First-principles data

PET-OMat-S (machine-learned potential) gives CdScLaLi in F-43m a v_L (polycrystal) of 3.501 km/s, a v_t (polycrystal) of 1.697 km/s and a Debye temperature from elastic constants of 191.4 K.
SOGGA gives CdLiCsTeSe in C2221 a v_L (polycrystal) of 2.711 km/s, a v_t (polycrystal) of 1.509 km/s and a Debye temperature from elastic constants of 161.3 K.
r²SCAN gives GaAl3Ru4 in Im-3m a v_L (polycrystal) of 6.611 km/s, a v_t (polycrystal) of 3.646 km/s and a Debye temperature from elastic constants of 510.3 K.
PBEsol gives Ga3InAu4Hf4 in P-43m a v_L (polycrystal) of 4.095 km/s, a v_t (polycrystal) of 2.127 km/s and a Debye temperature from elastic constants of 259.8 K.
PBEsol gives VAg2BaS4 in I222 a v_L (polycrystal) of 3.584 km/s, a v_t (polycrystal) of 1.607 km/s and a Debye temperature from elastic constants of 191.5 K.
PBEsol predicts that B2 ScRh in Pm-3m has a v_L (polycrystal) of 5.591 km/s, a v_t (polycrystal) of 2.858 km/s and a Debye temperature from elastic constants of 376.8 K. As measured, it has a Debye temperature of 409 K (CsCl type, calorimetric, extrapolated to 0 K).
LDA+U predicts that Co4P4SeS3 in R3 has a v_L (polycrystal) of 7.935 km/s, a v_t (polycrystal) of 4.912 km/s and a Debye temperature from elastic constants of 689.1 K.
PBEsol gives IrNi5 in Cmmm a v_L (polycrystal) of 5.668 km/s, a v_t (polycrystal) of 3.025 km/s and a Debye temperature from elastic constants of 451.4 K.